First-principles data

We ran PBEsol on the point defect Mn_{Ni} in magnesium nickel antimonide MgNi₂Sb [Fm3̄m, no. 225] (1 in every 16 substituted) and found that its density of states within about 0.4 eV of the Fermi level is 0.471 states/eV per atom, its spin polarisation near the Fermi level is 0.13 %, its net spin moment of the cell is 2.672 μB and its largest spin moment on one atom is 2.787 μB.

We ran r2SCAN on the point defect Mg_{In} (site 1 of 8) in ordered InP₀.₅As₀.₅ [Cm, no. 8] (1 in every 16 substituted) and found that its lattice constant a is 14.09 Å, its lattice constant b is 4.206 Å, its lattice constant c is 14.77 Å, its mean distance from the doped site to its 4 nearest neighbours is 2.580 Å and its change in volume per atom is -0.435 %.

When a thin (0001)-oriented layer of CoCu₄ intermetallic (t_film ≈ 10 Å, surface ∥ parent {111}_cubic, outermost Cu → Fe) is calculated with rVV10+SOC, the computed band gap is 0.00 eV.

When Ni₄Pd₂InSn intermetallic [Amm2, no. 38] is calculated with PBEsol, the formation energy is -0.25 eV/atom.

When a vanadium dopant on a tungsten site (site 1 of 3) in ordered WSe₀.₅Te₁.₅ [P6̄m2, no. 187] (1 in every 12 substituted) is calculated with r2SCAN+rVV10, the computed gap between filled and empty levels is 0.000 eV and the computed widest gap near the Fermi level is 0.333 eV.

We ran HSE06 on the point defect Ti_{In} in In₂SSe₂ [I4₁md, no. 109] (1 in every 12 substituted) (remark: doubtful) and found that its computed widest gap near the Fermi level is 1.794 eV.

When YbNi₂AsP [Fmm2, no. 42] is calculated with MACE-MPA-0 (machine-learned potential), the elastic Debye temperature is 330.0 K.

We ran AM05 on a (110) slab of YScAgZn intermetallic [F4̄3m, no. 216] (thickness t = 9.8 Å) and found that its density of states within about 0.2 eV of the Fermi level is 0.910 states/eV per atom.

When NiAs-type baria(112̄0) surface [P6₃/mmc, no. 194] (thickness t = 3.7 Å) is calculated with HSE06, the surface energy is 0.31 J/m2.

We ran HISS on a (100) slab of barium metatitanate (BaTiO₃) [C2/m, no. 12] (thickness t = 12.9 Å) (remark: doubtful: it includes the strain energy of another functional's geometry) and found that its surface energy is 0.32 J/m2.

When TaO₂I [Cmcm, no. 63] is calculated with HSE12s, the computed band gap is 1.53 eV.

When the point defect v_{La}× (16-fold site) in La₄SbN₂ [P2₁/m, no. 11] (relative to the pure elements, supercell of 28 atoms) is calculated with TM (remark: doubtful: it includes the strain energy of another functional's geometry), the formation energy is 2.54 eV.